First-principles data

| crystal | case | theory | remark | activation barrier from the separately adsorbed reactants [eV] |
|---|---|---|---|---|
| the reaction cyclo[C(O)CCHCHCHCH]* + O* → cyclo[C(O)CCCHCHCH]* + OH* on Ir(100) | - | optB88-vdW//rev-vdW-DF2 | the same calculation in rev-vdW-DF2 missed its lab check; the barrier may be too low, as DFT didn't follow the whole path | 1.02 |
| the reaction Rh(EtCp)(cod)* + O* → Rh(cyclo[C(CHCH3)CHCHCHCH])(cod)* + OH* on Rh(211) precovered with 7.9 O per nm² | 1.78 nm² cell, cod: 1,5-cyclooctadiene | RPBE//rev-vdW-DF2 | the layer rearranges into a higher form than its reference, and a lower one may exist | 2.58 |